Simulation summary

TaNbN (P-3m1) by MACE-MPA-0 (machine-learned potential) -> shear modulus (Hill average) 72.26 GPa, Young's modulus (Hill average) 199.6 GPa, elastic constant C11 397.8 GPa, elastic constant C12 172.4 GPa, elastic constant C13 226.6 GPa, elastic constant C33 520.5 GPa
Hf5Zr2C7 (I4/mmm), N substituting for C (next to 2 Hf and 4 Zr), 14.3% N by HSE06 -> density of states within about 0.4 eV of the Fermi level 0.106 states/eV per atom
Ti₃Zn₂Ga (P4/mmm, tetragonal), (110) slab, 7.9-Å-thick slab by PBEsol -> work function 4.06 eV
keatite (SiO2) (P43212), Pd substituting for Si (site 1 of 2), 1 in 12 by r2SCAN+rVV10 -> calculated widest gap near the Fermi level 2.606 eV, calculated gap between filled and empty levels 0.469 eV; vs measured: undoped SiO2 (quartz, P3121): band gap = 9.0 eV (approximate)
V₃B₂ (P4/mbm, tetragonal), (100) slab, 11.4-Å-thick slab by r2SCAN -> density of states within about 0.2 eV of the Fermi level 0.557 states/eV per atom
Fe₂Pd₃Pt₃ (Fmmm, orthorhombic) by SevenNet-l3i5 (machine-learned potential) (remark: not the ground state) -> volume 14.8 Å³/atom
Ga₅AlAs₄Sb₂ (Pmm2, orthorhombic) by HSE06 -> calculated widest gap near the Fermi level 1.029 eV, calculated gap between filled and empty levels 1.029 eV
PbSnSSe (P2₁/m, monoclinic), (010) slab, 8.4-Å-thick slab by HSE06 -> calculated band gap 1.81 eV